First-principles data

hydroxylated monoclinic ZrO2(001) surface bearing 7.5 bridging OH/nm², after 5.6 OH/nm² were substituted by Br, surface area of 1.07 nm² per cell
functional: r2SCAN+rVV10
shift of the vacuum level from the unmodified surface (against the potential deep in the slab): 1.53 eV

reconstructed hydroxylated tetragonal SrTiO3(001), SrO-terminated, with OH bridging two Sr and lattice OH, after adsorbing 5.0 HF per nm², surface area of 1.21 nm² per cell
functional: RPBE//r2SCAN+rVV10
remark: a rebuilt layer, which a real surface needn't reach
shift of the vacuum level from the unmodified surface (against the potential deep in the slab): 0.83 eV

initially bare GaN(10-10), after adsorbing 2.0 H per nm², 0.99 nm² cell
functional: RPBE//r2SCAN+rVV10
shift of the vacuum level from the unmodified surface (against the potential deep in the slab): -0.03 eV

Ge(100) 2×1 with both atoms of every dimer bearing one H, and Cl in place of 3.1 H per nm², surface area of 1.28 nm² per cell
functional: HSE06//r2SCAN+rVV10
remark: r2SCAN+rVV10 missed its lab check on level shifts
shift of the vacuum level from the unmodified surface (against the potential deep in the slab): 1.09 eV

Si(111):H with one H on every top-layer Si atom, plus 3.5 adsorbed H per nm², surface area of 1.15 nm² per cell
functional: r2SCAN+rVV10
remark: a rebuilt layer, which a real surface needn't reach; this method missed its lab check on level shifts
shift of the vacuum level from the unmodified surface (against the potential deep in the slab): 0.00 eV

hydroxylated MgO(111), with 13.1 bridging OH per nm², after replacing 6.6 OH per nm² by Br, 0.92 nm² cell
functional: r2SCAN+rVV10
remark: a rebuilt layer, which a real surface needn't reach
shift of the vacuum level from the unmodified surface (against the potential deep in the slab): 4.46 eV

initially bare anatase TiO2(001), after replacing 7.0 O per nm² by S, 1.28 nm² cell
functional: rev-vdW-DF2//r2SCAN+rVV10
remark: the starting surface has a lower form
shift of the vacuum level from the unmodified surface (against the potential deep in the slab): 1.20 eV